DFT results

| formula | symmetry | theory | permittivity at 633 nm (ε1) | permittivity at 633 nm (ε2) |
|---|---|---|---|---|
| V2GaSn2 | Cmce | r2SCAN meta-GGA | 9.7 | 26 |
| TaNb2Pd | Cmmm | r2SCAN meta-GGA | -10 | 30 |
| In3Sc4Si | Pmm2, No. 25 | r2SCAN meta-GGA | 4.8 | 14 |
| SrPd4Zn2Al | R-3m | r2SCAN meta-GGA | -7.4 | 11 |
| PdTi2Zr | P4/mmm, No. 123 | r2SCAN meta-GGA | -8.1 | 22 |
| AgPd2Ba6 | P-31m, No. 162 | r2SCAN meta-GGA | -6.1 | 7.9 |
| Al3ZnPt4Y2 | P-4m2, No. 115 | r2SCAN meta-GGA | -7.9 | 14 |
| PtHf3N | Cmcm, No. 63 | r2SCAN meta-GGA | -0.77 | 18 |